We ran LAK on r2SCAN geometries on an H atom (of a hydroxyl; nearest O at 0.974 and 1.80 Å; its O has Zn at 1.99 Å (which has 4 O), Zn at 2.05 Å (4 O), In at 2.50 Å (4 O)) at interstitial H (charge -1; as a hydroxyl; nearest metals Zn at 2.5 Å, Zn at 2.5 Å, In at 2.6 Å, Ga at 2.7 Å and Ga at 2.9 Å) in low-density amorphous InGaZnO₄ (5.53 g/cm³) (remark: such values missed their lab check, which had only other elements; a learned potential made the glass; metals trap two of the electrons, and in HSE06 such forms are almost never as stable as charge +1) and found that its quadrupole coupling C_Q of ²H is 0.261 MHz and its field-gradient asymmetry η is 0.04.
When an isolated V⁰–Co⁰ atom pair (lowest-energy state found, separate α and β spatial orbitals) is calculated with scalar-relativistic r2SCAN, the expectation value of S² (0.2 Å apart) is 2.00, the expectation value of S² (0.25 Å apart) is 0.58, the expectation value of S² (0.3 Å apart) is 0.51, the expectation value of S² (0.35 Å apart) is 0.17, the expectation value of S² (0.4 Å apart) is 0.00 and the expectation value of S² (0.45 Å apart) is 2.02.
When O-deficient, Ba-doped monoclinic ZrO₂ (P21/c), 3.12% of cation sites holding Ba and 1.56% of O sites empty for charge neutrality (coherent with the (001) plane of the polar phase at +3% biaxial strain, in its own most stable orientation, one SQS supercell (Zr₃₁BaO₆₃)) is calculated with r2SCAN+rVV10 (remark: not checked against measurements), the theoretical band gap (counting any defect levels) is 4.14 eV.
When wurtzite-type GaN with erbium substituted on 8.33% of the cation sites (σ = 0, monodomain, single SQS configuration, Ga₄₄Er₄N₄₈) is calculated with HSE06 (remark: the same calculation in r2SCAN+rVV10 missed its lab check), the piezoelectric constant d33 is 4.5 pm/V, the piezoelectric constant d31 is -2.1 pm/V, the piezoelectric constant d15 is -3.2 pm/V and the piezoelectric constant d33,f of a clamped film (along c) is 3.15 pm/V.
When the aqueous conversion of [Sn(C3H4N2)(OH)(H2O)]⁺ (distorted trigonal pyramidal, singlet, ligand bound by 1 ring N, protonated at ring N) to [Sn(C3H4N2)(OH)(H2O)2]⁺ (seesaw, singlet, ligand bound by 1 ring N, protonated at ring N) (balanced by liquid water; ligand, in any protonation state: imidazole) is calculated with PBE0-D3(BJ)/SMD//B3LYP-D4 with no outer waters (remark: not checked against measurements), the standard Gibbs energy change at 25 °C is 2.7 kJ/mol.
We ran HSE06 on an O vacancy with added 2 F near the interface of amorphous Al2O3 on amorphous InGaZn4O7 (1.0 Å into the amorphous InGaZn4O7 from interface 1) (remark: one site in one model; a lower structure may be missing; not checked against measurements) and found that its passivation reaction energy (negative if exothermic) exchanging atoms with F2 molecules (Fermi level at mid-gap of amorphous InGaZn4O7) is -5.06 eV and its passivation reaction energy (negative if exothermic) from 2 HF, releasing H2 (Fermi level at mid-gap of amorphous InGaZn4O7) is 0.75 eV.
When the reaction 1/2 H2(g) → H(surface) on monolayer MoS2, after adsorbing 2.9 H per nm² (1.40 nm² cell) is calculated with r2SCAN+rVV10 (remark: not checked against measurements), the mean reaction energy (from zero up to this coverage) is 1.50 eV and the mean reaction energy (from 1.4 per nm² up to this coverage) is 1.51 eV.
We ran r2SCAN on the complex formed by a Mg dopant on a Si site and H in an interstitial position (Mg_Si–Hᵢ) in β-trisilicon tetranitride [No. 176] (C1 geometry, q = -1) (remark: further local modes may be missing) and found that its bond length H-N (at the defect) is 1.044 Å, its distance H···N (to the nearest acceptor that the defect's H faces) is 1.734 Å and its net spin moment is 0 μB.